Simulation summary

Formula & Symmetry & Method & Remark & E$_f$ [eV per atom] \\
\hline
Zr$_3$O & P6$_3$22, #182 & PBEsol & - & -1.49 \\
Ir$_5$MoTi$_4$ & P4/mmm, #123 & PBEsol & - & -0.71 \\
RuIr$_2$Ti$_4$ & P$\bar{1}$, #2 & PET-OMat-S (machine-learned potential) & - & -0.77 \\
Ni$_2$VTiSiGe$_3$ & C2/m, #12 & MACE-MPA-0 (machine-learned potential) & - & -0.30 \\
SrP$_3$ & C2/m, #12 & LDA & - & -0.72 \\
Bi$_4$Pd$_5$Mg$_4$ & R3m, #160 & rev-vdW-DF2 & doubtful: it includes the strain energy of another functional's geometry & -0.39 \\
Al$_4$GaIn$_3$Sb$_7$As & Pm, #6 & LDA & doubtful: it includes the strain energy of another functional's geometry & -0.13 \\
CdCu$_2$GeSe$_4$ & Pmn2$_1$, #31 & PET-OMat-S (machine-learned potential) & - & -0.34 \\